rev-vdW-DF2//r2SCAN+rVV10 predicts that the reaction HfI4 → HfI3* + I* at a full inhibitor layer of butylphosphonic acid (bound by BuPO3H2 → PC4H10O3* + ½ H2; 5.7 per nm²), less one molecule per cell, on bare Ru(0001) (1.57 nm² cell) (remark: not checked against measurements; includes a rearrangement of the surface; the inhibitors move aside, over an unknown barrier; the reference layer relaxed to a lower form) has an adsorbed-product state energy with respect to the isolated reactants of -3.47 eV. RPBE//rev-vdW-DF2 predicts that SiH3Cl* dissociation to SiH3* + Cl* at the (110) surface of molybdenum (remark: not checked against measurements) has a reaction energy E_rxn, non-interacting separate adsorbates of -0.74 eV.